{"formula": "D1a WNi4", "case": "+2.4% uniaxial deformation along [110]", "xc": "DFT-PBEsol", "average DOS within approximately ±0.2 eV of the Fermi level [states/eV per atom]": 0.901, "strain energy E_s [meV/atom]": 4.600, "σ_uniaxial (tensile > 0) [GPa]": 5.639}
{"formula": "ordered HgSe0.8Te0.2", "sg": "Immm, #71", "xc": "DFT-PBEsol", "remark": "doubtful", "average DOS within approximately ±0.2 eV of the Fermi level [states/eV per atom]": 0.496}